{"formula": "VCo3Ni3", "sg": "P63/m", "xc": "r²SCAN", "remark": "doubtful", "volume per atom [Å³/atom]": 10.8}